(cyclopentadienyl)tris(dimethylamido)zirconium adsorbed on a full inhibitor layer of butanethiol (bound by BuSH + OH* → C4H9S* + H2O; 3.3 per nm²) on amorphous HfO$_2$ with 6.7 OH/nm² (1.19 nm² cell, gas at 10 Pa) was studied in transition-state theory on ωB97M-V//r2SCAN+rVV10 (remark: not checked against measurements; one patch of a glass that a learned potential made; with estimated vibrations), where its log10 of the equilibrium fractional coverage by the intact molecule, ignoring reactions (250 °C) equals -6.4.
Within rev-vdW-DF2//r2SCAN+rVV10, the reaction HfCl4 → HfCl3* + Cl* at a full inhibitor layer of aniline (bound by aniline → C6H6N* + ½ H2; 2.7 per nm²) on bare W(110) (1.48 nm² cell) (remark: not checked against measurements; from a constrained structure, not a true saddle; the top may be a constrained point on the way into the layer) is found to have a transition-state energy (relative to the separated reactants) of -0.48 eV and a shift of the transition-state energy by the inhibitor (inhibited less uninhibited surface, each at its best site) of 2.14 eV.
HfCl4 adsorbed on a full inhibitor layer of benzenethiol (bound by PhSH → C6H5S* + ½ H2; 1.9 per nm²), less one molecule per cell, on pristine Ru(0001) (1.57 nm² cell) was studied in rev-vdW-DF2//r2SCAN+rVV10 (remark: not checked against measurements), where its molecular adsorption energy (negative if bound) equals -2.53 eV.
Within transition-state theory on r2SCAN+rVV10, the reaction C2F3O2* → C2F3O* + O* at a full inhibitor layer of CF3COOH (bound by CF3COOH → C2O2F3* + ½ H2; 6.1 per nm²) on pristine Cu(111) (1.48 nm² cell) (remark: this method missed its lab check on layers' densities and losses; faster ways of decomposing weren't searched; other bonds change too; the product can fall back, so it assumes a further step that takes 1 s; the products may lie far above their lowest places; with estimated vibrations) is found to have a log10 of the net rate per site in s⁻¹, ignoring competing reactions (150 °C) of -21.5, a log10 of the net rate per site in s⁻¹, ignoring competing reactions (250 °C) of -17.5, a log10 of the net rate per site in s⁻¹, ignoring competing reactions (350 °C) of -14.7 and a log10 of the net rate per site in s⁻¹, ignoring competing reactions (450 °C) of -12.7.
Within optB88-vdW//r2SCAN+rVV10, the reaction O-[C3H9Si]* + NiCp2 → O-Ni(C5H5)* + [C3H9Si]C5H5 (NiCp2 = bis(cyclopentadienyl)nickel) at a full inhibitor layer of (dimethylamino)trimethylsilane (bound by SiMe3(NMe2) + H* → SiC3H9* + C2H7N; 2.8 per nm²), less one molecule per cell, on amorphous SiO$_2$ with 4.1 OH/nm² (1.45 nm² cell) (remark: not checked against measurements; a higher saddle may lie on the way; an unconfirmed saddle; one patch of a glass that a learned potential made; the slab has a lower form) is found to have a transition-state energy (relative to the separated reactants) of 2.51 eV and an activation barrier (from the adsorbed state) of 3.41 eV.
The reaction Ru(acac)3 → C15H20O6Ru* + H* (by C-H scission; Ru(acac)3 = tris(acetylacetonato)ruthenium) on disordered RuO2 layer on Ru(0001), with 3.8 OH per nm² (a model of ruthenium's native oxide) (1.57 nm² cell, gas at 10 Pa) was studied in transition-state theory on optB88-vdW//r2SCAN+rVV10 (remark: r2SCAN+rVV10 missed its lab check on sticking probabilities; a by-product's leaving isn't counted; a product has no bond to the surface, and might desorb; its electronic state is in doubt; one patch of a glass that a learned potential made; the product can fall back, so it assumes a further step that takes 1 s; with estimated vibrations), where its log10 of the net rate per site in s⁻¹, ignoring competing reactions (150 °C) equals -7.0, its log10 of the net rate per site in s⁻¹, ignoring competing reactions (250 °C) equals -6.7, its log10 of the net rate per site in s⁻¹, ignoring competing reactions (350 °C) equals -8.4 and its log10 of the net rate per site in s⁻¹, ignoring competing reactions (450 °C) equals -9.7.
The reaction Hf(MeCp)2Me2 → C14H19Hf* + H* (by C-H scission; Hf(MeCp)2Me2 = dimethylbis(methylcyclopentadienyl)hafnium) on native oxide of molybdenum, modeled as amorphous MoO$_3$ with 4.1 OH per nm² (1.46 nm² cell, gas at 10 Pa) was studied in transition-state theory on HSE06-D3(BJ)//r2SCAN+rVV10 (remark: r2SCAN+rVV10 missed its lab check on sticking probabilities; a higher saddle may lie on the way; an unconfirmed saddle; an upper limit; one patch of a glass that a learned potential made; with estimated vibrations), where its log10 of the rate constant of the reaction from the adsorbed state in s⁻¹ (250 °C) equals -1.8.
Within optB88-vdW//r2SCAN+rVV10, the reaction Si-H* + Ru(dmbd)(CO)3 → Si-Ru(CO)3(dmbd·H)* (Ru(dmbd)(CO)3 = tricarbonyl(2,3-dimethylbutadiene)ruthenium) on (NH$_2$ + H)/Si(100)-(2×1) (1 NH$_2$ and 1 H per dimer, all NH$_2$ on the same side of the row) (1.18 nm² cell) (remark: not checked against measurements) is found to have a reaction energy (from the separated reactants to the adsorbed products) of -0.21 eV.
Within r2SCAN+rVV10, the reaction C2F3O2* → CF3* + CO2 at a full inhibitor layer of CF3COOH (bound by CF3COOH → C2O2F3* + ½ H2; 5.6 per nm²) on clean TiN(100) surface (1.78 nm² cell) is found to have a C-C distance at the transition state (a bond that the reaction breaks) of 2.57 Å, a O-Ti distance at the transition state (a bond that the reaction breaks, shorter of two) of 2.34 Å, a O-Ti distance at the transition state (a bond that the reaction breaks, longer of two) of 5.42 Å and a lower bound on the transition state's imaginary frequency of 159 cm-1.
The reaction O-H* + Ru(tmm)(CO)3 → O-Ru(CO)3(tmm·H)* (Ru(tmm)(CO)3 = tricarbonyl(trimethylenemethane)ruthenium) on OH-terminated hexagonal La$_2$O$_3$(0001) at a coverage of 10.0 OH nm⁻² (1.20 nm² cell, gas at 10 Pa) was studied in transition-state theory on optB88-vdW//r2SCAN+rVV10 (remark: r2SCAN+rVV10 missed its lab check on sticking probabilities; includes a rearrangement of the surface; the saddle may be that of another motion; the slab has a lower form; the surface has many forms, and lower ones may exist; with estimated vibrations), where its log10 of the rate constant of the reaction from the adsorbed state in s⁻¹ (250 °C) equals 3.5.
The reaction MoF6 → MoF5* + F* at a full inhibitor layer of aniline (bound by aniline → C6H6N* + ½ H2; 2.6 per nm²) on bare Mo(110) (1.54 nm² cell, gas at 10 Pa) was studied in transition-state theory on rev-vdW-DF2//r2SCAN+rVV10 (remark: not checked against measurements; each molecule is taken to wait as the bound ion; the adsorbed precursor is ionized, so this holds only at about one per cell; the inhibitors move aside, over an unknown barrier; with estimated vibrations), where its log10 of the rate constant of the reaction from the adsorbed state in s⁻¹ (400 °C) equals 1.9.
Within ωB97M-V//r2SCAN+rVV10, a full inhibitor layer of (dimethylamino)trimethylsilane (bound by SiMe3(NMe2) + H* → SiC3H9* + C2H7N) on Si0.5Ge0.5(100), with OH on each dimer's Si and H on its Ge, on alternate sides of the row (1.22 nm² cell, 3.3 molecules per nm²) (remark: r2SCAN+rVV10 missed its lab check on layers' densities and losses) is found to have a mean reaction energy per molecule of -1.09 eV.